First-principles data

rutile SnO2 [P42/mnm], N_O–N_O complex, charge +2, spin 1, about C1 symmetry, nucleus: Sn with 5 O at 2.01 to 2.06 Å and 1 N at 2.34 Å, 2.34 Å from the atom with the most spin by HSE06 hybrid DFT (remark: the isotropic part lacks core polarization) => isotropic ¹¹⁹Sn hyperfine coupling a -225 MHz, axial ¹¹⁹Sn hyperfine coupling b (A∥ = a + 2b) -21.2 MHz